Computed values

r²SCAN+rVV10 run on polar orthorhombic (Pca2_1) HfO2, Al on 6.25% of cation sites, Si on 3.12% of cation sites, compensating O vacancies on 1.56% of O sites, stress-free, one quasi-random Hf29Al2SiO63 cell (remark: not checked against measurements) finished: mean optical permittivity = 4.59
one-shot HSE06 on r²SCAN+rVV10 orbitals and geometries run on a free-standing (100) film of 4 cation layers cut from polar orthorhombic (Pca21) ZrO2, polar axis c, with 2 H2O taken up on each face per 26 Å² cell (remark: not checked against measurements; sensitive to the arrangement of H) finished: change in ionisation energy from the bare film (from the bulk band edge, mean of both faces) = -1.60 eV
r²SCAN-D4//ωB97X-D3(BJ) run on the gas-phase dissociation SiF2Cl2 → SiF2Cl + Cl (remark: not checked against measurements) finished: bond dissociation energy at 0 K = 4.81 eV
harmonic transition-state theory on r²SCAN+rVV10//rev-vdW-DF2 run on elementary step CH3CCHC(CH3)O* + * → CH3CCHC(CH2)O* + H* on Mo(110) (remark: the same calculation in rev-vdW-DF2 missed its lab check on barriers) finished: log10 of the forward rate constant in s⁻¹ (200 °C) = 8.3, log10 of the forward rate constant in s⁻¹ (300 °C) = 9.1, log10 of the forward rate constant in s⁻¹ (400 °C) = 9.6, log10 of the backward rate constant in s⁻¹ (300 °C, per site at unit coverages) = 2.6
GGA-PBEsol run on polar Pca2₁ phase of HfO2 with 75 cat.% Zr, stress-free, one quasi-random Zr24Hf8O64 cell, uniform polarization reversal with oxygen crossing the cation planes, through Pbcm (remark: the same calculation in r2SCAN+rVV10 missed its lab check; real films switch at far lower fields) finished: intrinsic coercive field from the path's steepest slope (forward) = 15.2 MV/cm, intrinsic coercive field from the path's steepest slope (backward) = 15.2 MV/cm
r²SCAN run on one hydrogen atom introduced into the amorphous Pd78Cu6Si16 structure, in one cell, at the highest saddle of the easiest endless path, with nearby atoms Pd 1.66, Pd 1.72, Pd 1.74 Å away, without zero-point energy (remark: this method missed its lab check on diffusion barriers; for H in metallic glasses such barriers are mostly above the measured ones; a learned potential made the glass) finished: activation energy of permeation (per atom, from H2 gas) = 0.10 eV, activation energy of diffusion = 0.38 eV
r²SCAN run on non-crystalline In–Ga–Zn oxide with [In]:[Ga]:[Zn] = 1:2:1, O atom (bonded to 1 In, 1 Ga and 2 Zn at 1.93 to 2.29 Å), defect-free, quenched sample 2 (remark: such values missed their lab check; a learned potential made the glass; the sign means little, as η is near 1) finished: quadrupole coupling C_Q of ¹⁷O = 2.21 MHz, field-gradient asymmetry η = 0.91
PBEsol ΔSCF on r²SCAN+rVV10 geometries run on OH-terminated α-cristobalite SiO2(101) bearing 4.9 single Si–OH groups per square nanometer, F atom (bonded to Ta; F-Ta 1.87 Å; one of 4 alike) of intact adsorbed TaF5, coverage 0.61 per nm² (remark: not checked against measurements) finished: core-level F 1s binding-energy shift (relative to F bonded to Ta in gaseous TaF5, 1.88 Å from its heavy neighbour) = -1.01 eV
LAK + Landauer transport run on bcc Mo(110) / Mo-terminated W5Si3-type Mo5Si3(110) junction, listed from the bottom up, matched at 18:4 surface cells, strained by up to 1.8%, each crystal's close-packed rows turned from the last one's by 7° (remark: the same calculation in r2SCAN missed its lab check on sharp joins of pure metals; an idealized interface) finished: specific resistance = 2.78 fΩ m², mean electron reflection probability (incident from the lower Mo) = 78.4 %, mean electron reflection probability (incident from the upper Mo5Si3) = 50.7 %, Landauer conductance per area = 0.2324 ×10¹⁵ S/m²
scalar-relativistic MP2 run on bromine–hafnium neutral-atom pair in isolation, lowest electronic state found, head-on collision, by centre-of-mass energy (remark: not checked against measurements; lacks spin-orbit coupling, which matters here; less sure, as one determinant describes the pair poorly) finished: distance of closest approach (at 1 eV) = 1.854 Å
ωB97M-V//ωB97X-D3(BJ) run on ion-pair process e⁻ + Fe(CO)4(NH3) → [Fe(CO)3(NH3)]⁻ + [CO]⁺ + e⁻ (gas phase) (remark: not checked against measurements; the double hybrid and the other functionals disagree; spin-contaminated) finished: thermochemical threshold energy at 0 K = 14.71 eV
ωB97M-V//r²SCAN+rVV10 run on amorphous Si3N4 with 4.3×10¹⁴ cm⁻² NH2 and 4.3×10¹⁴ cm⁻² NH, reaction N-H* + Hf(NEtMe)4 → N-Hf(NEtMe)3* + HNEtMe (Hf(NEtMe)4 = tetrakis(ethylmethylamido)hafnium) at a full inhibitor layer of acetic acid (bound by AcOH + NH2* → C2H3O2* + NH3; 4.3 per nm²), 1.16 nm² cell (remark: not checked against measurements; crowded by its periodic images; its edge-sharing tetrahedra may be unusually reactive; one patch of a glass that a learned potential made; the slab has a lower form) finished: activation barrier (from the adsorbed state) = 1.79 eV
r²SCAN run on 3C-SiC in F-43m, Gd on C's site finished: distance from the Gd atom to its nearest neighbour, Si (charge +4) = 2.50 Å, displacement of the Gd atom from the lattice site (charge +4) = 0.98 Å, distance from the Gd atom to its nearest neighbour, Si (charge +3) = 2.48 Å, displacement of the Gd atom from the lattice site (charge +3) = 0.98 Å, distance from the Gd atom to its nearest neighbour, Si (charge +2) = 2.48 Å, displacement of the Gd atom from the lattice site (charge +2) = 0.93 Å
ωB97X-D3(BJ) run on post-reaction complex for the gas-phase ligand metathesis PtCl2(CO)2 + Al(CH3)3 → Pt(CH3)Cl(CO)2 + Al(CH3)2Cl, singlet finished: Pt-Cl distance (bond that the reaction breaks) = 3.35 Å, Pt-Cl Mayer bond order (bond that the reaction breaks) = 0.09, Al-C distance (bond that the reaction breaks) = 4.13 Å, Al-C Mayer bond order (bond that the reaction breaks) = 0.00, Pt-C distance (bond that the reaction forms) = 2.06 Å, Pt-C Mayer bond order (bond that the reaction forms) = 0.91
r²SCAN ΔSCF on r²SCAN+rVV10 geometries run on bare NiSi (010) substrate (Pnma axes, b < a, c), surface Ni atom (bonded to 4 Si, and to Cl of the adsorbate; 0.2 Å above the adsorbate-free surface's top heavy atom) beside reacted SiMe2Cl2 (split into C2H6ClSi (on Ni and Si) and Cl (on Si)), coverage 0.89 per nm² (remark: its lab check passed, but had no case like this; the thin slab distorts; the surface is metastable, as it has a lower form; its calibration, in a metal, may not carry over; other products may be lower) finished: core-level Ni 2p3/2 binding energy (from the Fermi level, calibrated to one measured line) = 852.83 eV
rev-vdW-DF2 run on atomic bromine adsorbed as a layer on Si-terminated tetragonal WSi2(112), 1.24 nm² cell (remark: the surface itself rearranges) finished: work function (5.6 per nm²) = 5.41 eV, mean Bader charge per adsorbate (5.6 per nm²) = -0.60 e, work function (6.4 per nm²) = 5.37 eV, mean Bader charge per adsorbate (6.4 per nm²) = -0.58 e, work function (8.0 per nm²) = 5.35 eV, mean Bader charge per adsorbate (8.0 per nm²) = -0.57 e
RPBE + Boltzmann transport run on CaPt5 in P6/mmm, no. 191 (remark: the same calculation in r2SCAN missed its lab check) finished: phonon-limited resistivity at 673 K (along a) = 52.8 μΩ cm, phonon-limited resistivity at 673 K (along c) = 36.5 μΩ cm, phonon-limited resistivity at 673 K (averaged over directions) = 46.0 μΩ cm
rev-vdW-DF2 run on adsorbate-free TiN(100), ordered monolayer of the thiol C10H5F17S (R-SH → RS* + ½ H2, R = 1H,1H,2H,2H-perfluorodecyl), 3.2 molecules per nm², 2 per cell (remark: this kind of calculation missed its lab check; such tilts were far too large) finished: mean tilt of the tails from the surface normal = 37 degrees
rev-vdW-DF2//r²SCAN+rVV10 run on amorphous HfO2 with 6.7 OH per 100 Å² of surface, reaction O-H* + HfCp(NMe2)3 → O-Hf(C5H5)(NMe2)2* + HNMe2 (HfCp(NMe2)3 = (cyclopentadienyl)tris(dimethylamido)hafnium) at a full inhibitor layer of ethanethiol (bound by EtSH + OH* → C2H5S* + H2O; 3.3 per nm²), less one molecule per cell,, 1.19 nm² cell (remark: not checked against measurements; a lower path may exist; one patch of a glass that a learned potential made) finished: transition-state energy (relative to the separated reactants) = 0.42 eV, activation barrier (from the adsorbed state) = 1.49 eV, shift of the transition-state energy by the inhibitor (inhibited less uninhibited surface, each at its best site) = 1.82 eV
ωB97M-V//ωB97X-D3(BJ) run on gas-phase dissociation Ga(EtCp)Me2⁺ (rearranged) → GaMe2⁺ + EtCp (remark: not checked against measurements) finished: dissociation energy at 0 K = 1.44 eV
DFT-LDA run on 4-layer stack of H-MoTe2 in AbA CaC AbA BaB stacking, sites lettered from the bottom, anions in capitals (remark: not checked against measurements) finished: theoretical band gap = 0.77 eV
scalar-relativistic MP2 run on potassium–molybdenum neutral-atom pair in isolation, lowest electronic state found, relative to the separate atoms (remark: not checked against measurements) finished: interaction energy (1.4 Å apart) = 25.23 eV, interaction energy (1.5 Å apart) = 17.13 eV, interaction energy (1.6 Å apart) = 11.79 eV, interaction energy (1.8 Å apart) = 6.061 eV, interaction energy (2 Å apart) = 3.336 eV
DLPNO-CCSD(T)/CBS//B3LYP-D4 plus ωB97M-V/SMD solvation run on aqueous-phase hydrolysis of the Si-Ge linkage by water in the SiH2(OH)-GeH3 cluster representing SiGe, 3 further explicit waters, in pure water, associative path (remark: this method missed its lab check; the change with temperature is unreliable; ωB97M-V's barriers for Ge and SiGe are far above those from measured etch rates) finished: log10 of the Eyring rate per bond in s⁻¹ (80 °C, in pure water) = -3.4, log10 of the Eyring rate per bond in s⁻¹ (160 °C, in pure water) = -1.9
CCSD(T)//ωB97X-D3(BJ) run on gaseous TaCl(OMe), name: chloro(methoxo)tantalum (remark: not checked against measurements; a ground state's spin is unsure) finished: vertical ionization energy = 7.43 eV, adiabatic ionization energy = 7.27 eV, vertical electron affinity = 0.84 eV, adiabatic electron affinity = 0.92 eV, anion vertical detachment energy = 1.21 eV
HSE06 on r²SCAN geometries run on non-crystalline In–Ga–Zn oxide with [In]:[Ga]:[Zn] = 1:1:4, O atom (bonded to 1 Ga and 3 Zn; 3.60 Å from the defect) at interstitial H (charge -1; as a hydroxyl; nearest metals Zn at 2.3 Å, In at 2.6 Å, Ga at 2.7 Å, In at 2.8 Å and Ga at 2.8 Å) (remark: such values missed their lab check; a learned potential made the glass; it may ionize in a larger cell; metals trap two of the electrons, and in HSE06 such forms are almost never as stable as charge +1) finished: quadrupole coupling C_Q of ¹⁷O = 2.81 MHz
B3LYP-D4/C-PCM run on the aqueous cleavage of the Si-N bond of Si(OH)-NH at a corner of the cage Si4(NH)6, whose other corners bear H (a cluster model of silicon nitride) by water, 3 further explicit waters, in pure water, direct path with no adduct (remark: this method missed its lab check; ωB97M-V's Si-N barriers are far below those from measured etch rates) finished: Gibbs energy rise at 25 °C (between the two points that set ωB97M-V's barrier) = 44.4 kJ/mol
CCSD(T)//ωB97X-D3(BJ) run on gaseous MoI4, name: molybdenum tetraiodide (remark: not checked against measurements; probably a little low, as the bonds to iodine come out too short) finished: vertical electron affinity = 2.38 eV, anion vertical detachment energy = 3.25 eV
r²SCAN run on amorphous indium gallium oxide with an atomic In:Ga ratio of 3:1, In atom (bonded to 6 O at 2.12 to 2.25 Å), defect-free, quenched sample 4 (remark: such values missed their lab check, which had only other elements; a learned potential made the glass) finished: quadrupole coupling C_Q of ¹¹⁵In = 174 MHz, field-gradient asymmetry η = 0.58
a collision-limit estimate on CCSD(T)//PBE0-D3(BJ) run on gas-phase reaction [YCl3]2 → 2 YCl3 (remark: not checked against measurements) finished: log10 of an upper bound on the high-pressure rate constant in s⁻¹ (200 °C) = -5.7, log10 of an upper bound on the high-pressure rate constant in s⁻¹ (300 °C) = -1.4, log10 of an upper bound on the high-pressure rate constant in s⁻¹ (400 °C) = 1.5
r²SCAN run on Sc-doped wurtzite AlN with Sc on 37.5% of cation sites, stress-free, one quasi-random Al30Sc18N48 cell, uniform polarization reversal through the layered hexagonal structure (remark: not checked against measurements) finished: energy of the reversed state relative to the start, with the dopants left in place = -0.6 meV per formula unit
HSE run on Si dangling bond (backed by two N and one O) with added H near the interface of SiO2 on Si3N4, 0.7 Å into the amorphous Si3N4 from interface 2 (remark: one site in one model; its depth differs with its charge; a lower structure may be missing; not checked against measurements) finished: binding energy (positive if bound) relative to a free H atom (Fermi level at the VBM of amorphous Si3N4) = 1.98 eV
r²SCAN run on amorphous indium gallium oxide with an atomic In:Ga ratio of 1:2, Ga atom (neighbours O at 1.81, 1.84, 1.93 and 2.15 Å; H at 1.72 Å; nearest metal Ga at 2.80 Å; 1.72 Å from the defect) at an O vacancy holding two H (charge +2; as one H on metal and a hydroxyl; the missing O was bonded to 4 Ga; nearest metals Ga at 1.8 Å, Ga at 2.0 Å, Ga at 2.2 Å, Ga at 2.2 Å and Ga at 3.3 Å) (remark: not checked against measurements; a learned potential made the glass; without the cell's charged background, about 0.2 eV higher per unit of positive charge; with the core hole its sign may differ) finished: initial-state Ga 1s binding-energy shift (relative to its element's mean in the defect-free film) = 0.12 eV, initial-state Ga 1s binding-energy shift (relative to the same atom without the defect) = 0.17 eV